Simulation summary

Formula	Case	Functional	e33 (clamped-ion) [C/m2]	Internal-relaxation part of the piezoelectric stress coefficient e33 [C/m2]	C33 at fixed internal atomic coordinates [GPa]
polar orthorhombic HfO$_{2}$ (space group 29) with cation-site Cd at 3.12% and compensating O vacancies on 1.56% of the O sublattice	cell and ions relaxed to zero stress, single Hf$_{31}$CdO$_{63}$ SQS cell, single-domain state, 1 along the long axis, 3 along P measured from the fluorite phase	r²SCAN+rVV10	0.59	-1.85	443